{"compound": "monoclinic ordered SrMg0.5Cd1.5", "space_group": "Cm", "method": "r2SCAN meta-GGA", "remark": "doubtful: two programs disagree under PBEsol", "unit cell dimension a [Å]": 11.71, "c lattice constant [Å]": 8.183}
{"compound": "cubic CoCr3", "space_group": "Pm-3n", "system": "under uniaxial strain of +1.6% in the [001] direction", "method": "DFT-LDA", "remark": "doubtful", "MAE (positive for easy axis) [meV per atom]": -0.003, "E_MCA/V (easy axis positive) [MJ/m³]": -0.051, "m_L (most magnetic element) [Bohr magnetons]": 0.020, "energy relative to the unstrained structure [meV per atom]": 3.603, "applied uniaxial stress (σ > 0 for tension) [GPa]": 6.854}
{"compound": "trigonal Pd2SmCaAs2", "space_group": "P-3m1", "method": "DFT (PBEsol)", "cell volume per atom [Å3/atom]": 20.8}
{"compound": "monoclinic Ag2KCs3Sb2", "space_group": "Pm", "method": "DFT (PBEsol)", "B_0 [GPa]": 16}
{"compound": "tetragonal PbGe9", "space_group": "I-4m2", "method": "r2SCAN meta-GGA", "E_f [eV/atom]": 0.08}
{"compound": "rhombohedral AlNi", "space_group": "R-3m", "method": "optB88-vdW", "elastic constant C13 [GPa]": 89.24, "elastic constant C33 [GPa]": 316.8, "elastic constant C44 [GPa]": 61.36, "ν (Hill average)": 0.322, "polycrystalline longitudinal sound velocity [km/s]": 6.193, "isotropic aggregate V_S [km/s]": 3.176, "experimental value": "AlNi (CsCl type (B2), Pm-3m): Poisson's ratio 0.31"}
{"compound": "FeCoPd4Si10", "space_group": "C2/m", "method": "PET-OMat-S (machine-learned potential)", "lowest zone-center optical phonon frequency (negative if imaginary) [cm^-1]": -86.59}
{"compound": "monoclinic Bi2AuCuTe6", "space_group": "Cm", "system": "under uniaxial strain of +2.4% in the [001] direction", "method": "DFT (PBEsol)", "energy relative to the unstrained structure [meV per atom]": 2.325, "applied uniaxial stress (σ > 0 for tension) [GPa]": 0.956}